First-principles data

isolated Y atom on substrate-free 1H-WS2 single layer with a through-thickness S divacancy, one S atom missing from each face at the same lateral site, adsorption geometry, 79-atom sheet under periodic boundary conditions by r2SCAN+rVV10 -> highest filled level relative to the vacuum (on the atom's side) -4.66 eV, lowest empty level relative to the vacuum (on the atom's side) -4.00 eV
one Pt atom adsorbed on the bare (0001) surface of α-Al2O3 by HSE06+D3(BJ)//r2SCAN+rVV10 (remark: the same calculation in r2SCAN+rVV10 missed its lab check on metal adatoms) -> adsorption energy from the free atom (negative if bound) -2.239 eV